Calculated properties

orthorhombic zirconium(IV) oxide (space group Pca2$_1$), polar orthorhombic structure, axes b < c < a, in shear on (110) along [001], other stresses relaxed | r²SCAN | bond distance r_Zr–O (bond with the largest elongation, shear strain 0%): 2.267 angstrom | bond distance r_Zr–O (bond with the largest elongation, shear strain 1.4%): 2.285 angstrom | bond distance r_Zr–O (bond with the largest elongation, shear strain 3.5%): 2.319 angstrom | bond distance r_Zr–O (bond with the largest elongation, shear strain 5.2%): 2.357 angstrom | bond distance r_Zr–O (bond with the largest elongation, shear strain 6.1%): 2.382 angstrom | bond distance r_Zr–O (bond with the largest elongation, shear strain 7%): 2.412 angstrom